{"formula": "ZnAg", "sg": "Fd-3m", "xc": "r²SCAN+SOC", "theoretical band gap [eV]": 0.00, "observed": "ZnAg (phase not stated): band gap 0 eV (metallic, no gap)"}
{"formula": "Hf4TaNb3N4", "sg": "I4mm", "xc": "r2SCAN", "density of states within about 0.4 eV of the Fermi level [states/eV per atom]": 0.461, "energy of mixing from HfNbN and HfTaN in the P4/nmm structure [meV/atom]": 0.701}
{"formula": "IrRhAl4", "sg": "C2/m", "xc": "vdW-DF3-opt2", "remark": "doubtful: it includes the strain energy of another functional's geometry", "formation energy [eV/atom]": -0.74}
{"formula": "V2Co2Zn", "sg": "P4/mbm", "xc": "MACE-MPA-0 (machine-learned potential)", "formation energy [eV/atom]": -0.09}
{"formula": "Sc3CoZn2", "sg": "P4/mmm", "xc": "SevenNet-0 (machine-learned potential)", "volume [Å³/atom]": 17.5}
{"formula": "Pd3AgCu2Au2In4", "sg": "P3m1", "xc": "TASK", "density of states within about 0.4 eV of the Fermi level [states/eV per atom]": 0.289}
{"formula": "V7Co6", "sg": "R-3m", "case": "(10-11) facet, 11.9 Å film", "xc": "r²SCAN+rVV10", "work function [eV]": 4.51}
{"formula": "ordered Ga0.8Al0.2As", "sg": "Cm", "case": "(010) facet, 8.1 Å film", "xc": "MACE-MPA-0 (machine-learned potential)", "surface energy [J/m2]": 0.58}
{"formula": "YGa6", "sg": "P4/nbm", "case": "neutral native Ga interstitial (Ga_i), 28-atom cell", "xc": "HISS", "density of states within about 0.4 eV of the Fermi level [states/eV per atom]": 0.191}
{"formula": "GdSeO3Cl", "sg": "Pnma", "case": "(010) facet, 7.0 Å film", "xc": "BEEF-vdW", "largest spin moment on one atom [μB]": 6.756}
{"formula": "CdZnGeO4", "sg": "Cm", "case": "neutral Cd vacancy (VCd) (5-fold site), 28-atom cell", "xc": "PBEsol", "net spin moment of the cell [μB]": 2, "largest spin moment on one atom [μB]": 0.338}
{"formula": "La5Rh2Ge", "sg": "Fmmm", "case": "neutral La-on-Rh antisite (LaRh), 32-atom cell", "xc": "PBEsol", "density of states within about 0.4 eV of the Fermi level [states/eV per atom]": 0.989}
{"formula": "BaSrGa4O8", "sg": "P-31m", "case": "neutral native Ba interstitial (Ba_i), 42-atom cell", "xc": "vdW-DF3-opt2", "theoretical widest gap near the Fermi level [eV]": 2.570, "theoretical gap between filled and empty levels [eV]": 0.000}
{"formula": "NiIn2", "sg": "Fddd", "case": "(010) facet, 9.4 Å film", "xc": "HSE06", "theoretical band gap [eV]": 0.00}
{"formula": "CaPt2AlGe", "sg": "P4/nmm", "case": "neutral Ca-on-Al antisite (CaAl), 30-atom cell", "xc": "r2SCAN", "density of states within about 0.4 eV of the Fermi level [states/eV per atom]": 0.489}
{"formula": "Pd3Zn2O8", "sg": "C2/m", "case": "(100) facet, 9.4 Å film", "xc": "HSE06", "mean distance to the nearest neighbour [Å]": 1.944, "distance between the film's outermost nuclei [Å]": 7.180, "shortest distance between two atoms [Å]": 1.874}
{"formula": "Fe3C-type Pt3Si", "case": "Sn-for-Si substitution (SnSi), 1 in 8", "xc": "PBEsol", "density of states within about 0.4 eV of the Fermi level [states/eV per atom]": 0.311}
{"formula": "BaIrAlO6", "sg": "P312", "case": "(11-20) facet, 5.1 Å film", "xc": "TM", "remark": "doubtful: it includes the strain energy of another functional's geometry", "surface energy [J/m2]": 0.66}
{"formula": "NiAs-type SnCu", "sg": "P63/mmc", "xc": "MS-PBEl", "density of states within about 0.4 eV of the Fermi level [states/eV per atom]": 0.309}
{"formula": "CaZrIr4Si4", "sg": "P4/mmm", "case": "Pt-for-Ir substitution (PtIr), 1 in 12", "xc": "PBEsol", "substitution energy [eV]": 0.07}
{"formula": "NaLi3C2O6", "sg": "P-3m1", "xc": "HSE06", "volume [Å³/atom]": 10.8}
{"formula": "CrRu2", "sg": "P6_3/mmc", "case": "(10-10) facet, 14.2 Å film", "xc": "PBEsol", "work function [eV]": 4.32}
{"formula": "Pt2Cu", "case": "(0001) film, about 13 Å thick, with Pd for the outermost Pt", "xc": "PBEsol", "work function [eV]": 5.35}
{"formula": "ordered Cs0.4Li0.6Br", "sg": "C2/m", "xc": "PBEsol", "volume [Å³/atom]": 30.1}
{"formula": "IrIn3", "sg": "P42/mnm", "case": "Al substituting for In (8-fold site), 1 in 24", "xc": "r2SCAN", "lattice constant a [Å]": 7.029, "lattice constant c [Å]": 7.194, "mean distance from the doped site to its 8 nearest neighbours [Å]": 2.919, "change in volume per atom [%]": -1.144}
{"formula": "In3Te4", "sg": "R-3m", "case": "Al-for-In substitution (AlIn) (site 1 of 2), 1 in 12", "xc": "rVV10", "substitution energy [eV]": 0.03}
{"formula": "Y6PtTe3S2", "sg": "C2/m", "case": "Br substituting for Te (site 1 of 2), 1 in 12", "xc": "SevenNet-0 (machine-learned potential)", "substitution energy [eV]": 0.37}
{"formula": "Hf5Co2Sb", "sg": "Fmmm", "xc": "HSE12s", "density of states within about 0.4 eV of the Fermi level [states/eV per atom]": 0.732}
{"formula": "ZrNb3C3", "sg": "R3m", "xc": "r2SCAN", "density of states within about 0.4 eV of the Fermi level [states/eV per atom]": 0.520}
{"formula": "Hf4Zr2C3O2", "sg": "C2", "xc": "PBEsol", "density of states within about 0.4 eV of the Fermi level [states/eV per atom]": 0.278, "shear modulus (Hill average) [GPa]": 124.0, "Young's modulus (Hill average) [GPa]": 309.8, "energy of mixing from Zr6C3O2 and Hf6C3O2 in the C2/m structure [meV/atom]": -2.232, "Poisson's ratio (Hill average)": 0.250, "longitudinal speed of sound in a polycrystal [km/s]": 5.782}
{"formula": "PtNi3GeSi3", "sg": "R3", "case": "Al-for-Ge substitution (AlGe), 1 in 4", "xc": "PBEsol", "substitution energy [eV]": -1.41}
{"formula": "SrRuSn3", "sg": "I4mm", "case": "(100) facet, 7.2 Å film", "xc": "r²SCAN+SOC", "density of states within about 0.2 eV of the Fermi level [states/eV per atom]": 0.731}